DFT results

Q: What does r2SCAN give for an O atom (bonded to 1 In and 2 Ga; 2.00 Å from the defect) at interstitial H (charge +1; as a hydroxyl; nearest metals Ga at 2.4 Å, Ga at 2.6 Å, Ga at 2.8 Å, In at 3.1 Å and Zn at 3.1 Å) in amorphous In-Ga-Zn oxide (In:Ga:Zn = 2:1:1) (remark: not checked against measurements; a learned potential made the glass; without the cell's charged background, about 0.2 eV higher per unit of positive charge; with the core hole its sign may differ)?
A: The initial-state O 1s core-level binding energy shift relative to the O average in the defect-free film is 0.02 eV and the O 1s binding energy shift in the initial-state approximation, relative to the same atom without the defect is 0.22 eV.

Task: estimate the PBE0-D3(BJ)//ωB97X-D3(BJ) result for the abstraction reaction IrCl(CO)3 + SiH3 → Ir(CO)3 + SiH3Cl in the gas phase (remark: the same calculation in ωB97M-V missed its lab check on transition metals' reaction enthalpies; strong spin-orbit coupling is left out).
Answer: 298 K reaction enthalpy -67.3 kJ/mol

Q: What does transition-state theory on r2SCAN+rVV10 give for the etch step (*N)(*O)2Si(OH) + H2O(g) → (*N)(*O)Si(OH)2 + *OH (H2O breaking the Si-O back bond, with a neighbouring group of the surface as the proton's relay) on amorphous Si2N2O terminated with 1.7 NH2, 3.4 OH and 3.4 NH groups per nm² (four-coordinate Si site, Si-O = 1.62/1.63/1.63 Å and Si-N = 1.71 Å in the initial state, 1.63 Å bond dissociates, 1.18 nm² periodic cell) (remark: this method missed its lab check on barriers; a lower path may exist; its edge-sharing tetrahedra may be unusually reactive; one patch of a glass that a learned potential made; one site of one small amorphous model; the surface is metastable, as it has a lower form)?
A: The log base 10 of the number of barrier crossings per second per open site from the gas at 250 °C and 1 Torr is -15.3, the log base 10 of the number of barrier crossings per second per open site from the gas at 600 °C and 1 Torr is -8.4, the common logarithm of the rate coefficient in s⁻¹ for crossing the barrier from the adsorbed state at 25 °C is -31.8, the common logarithm of the rate coefficient in s⁻¹ for crossing the barrier from the adsorbed state at 250 °C is -12.6 and the common logarithm of the rate coefficient in s⁻¹ for crossing the barrier from the adsorbed state at 600 °C is -2.4.

Q: What does r2SCAN on r2SCAN+rVV10 geometries give for a Ti atom (bonded to 4 I, and to O of the surface) of intact adsorbed TiI4 on Si(100)-(2×1), with one OH and one H on each dimer, and every OH on the same side of the row (coverage 0.85 per nm²) (remark: the surface is metastable, as it has a lower form; less sure, as electrons probably drifted into a level that the hole pulls down)?
A: The Bader charge of Ti with the core hole (hole charge included) is 1.37 e and the adsorbate Bader electron gain in the core-hole state (overstates charge transfer) is 0.52.

Task: estimate the PBEsol result for a substitutional S impurity at the P site adjacent to a vacancy on the P sublattice (SP–VP) in zinc-blende GaP (at the energy minimum of the migration path) (remark: a rival form or path lies close; not checked against measurements).
Answer: lowest diagonal component of the elastic dipole tensor in its principal axes, for charge state -2 and a Fermi level at the valence band edge (positive if it swells the crystal) -18.2 eV, second-largest principal value of the elastic dipole tensor Pij at q = -2 with the Fermi level at the valence band edge (positive sign for expansion) -2.0 eV and P_max(q = -2, EF = E_VBM), largest eigenvalue of the elastic dipole tensor (positive = expansion) 1.0 eV

Task: estimate the rev-vdW-DF2 result for a parallel bilayer of CdCl2 on HfSe2 midway between AbC AbC and AbC BcA stacking (sites lettered from the bottom, anions in capitals, strained to a common lattice) (remark: not checked against measurements; sensitive to the choice of valence shells).
Answer: E_rel (reference: AbC AbC stacking) 17.50 meV per unit cell and perpendicular distance between facing atomic planes of neighbouring layers 3.179 angstrom

Q: What does PBEsol with a finer k-mesh on r2SCAN+rVV10 geometries give for a polar tetragonal (P4mm) PbTiO3(001) slab between the (001) faces of two short-circuited gold electrodes (17 cation planes thick, TiO2-terminated, fcc Au electrodes strained to the film, abrupt single-domain model) (remark: the same calculation in HSE06 missed its lab check; the electrode is strained by up to 5.7%; sensitive to the k-mesh; a band edge is near the Fermi level in r2SCAN+rVV10, so carriers may spill into the film)?
A: The n-type SBH (polarization away from the interface) is 1.09 eV, the φBn at the interface where P points from the film into the electrode is 0.16 eV, the φBp at the interface where P points from the electrode into the film is 0.56 eV and the depth of the valence-band maximum below the electrode Fermi level (P toward the interface) is 1.49 eV.

Task: estimate the DD-PBE0 on HSE06 geometries result for F on O's site next to Ti on Hf's site in HfZrO4 (space group Pc) (polar orthorhombic phase, Hf and Zr in alternate (001) planes, charge 0, spin 1/2, on the O site with 2 Hf and 1 Zr at a mean 2.11 Å, about C1 symmetry, nucleus: O with 1 Hf at 2.02 Å, 1 Zr at 2.11 Å and 1 Ti at 2.12 Å, 2.12 Å from the atom with the most spin).
Answer: Fermi contact hyperfine coupling a_iso of ¹⁷O 2.42 MHz, electron–nuclear dipolar coupling constant T for ¹⁷O (A∥ = A_iso + 2T) -2.04 MHz, ¹⁷O NQCC 1.72 MHz and Voronoi spin population of the atom 0.016 electrons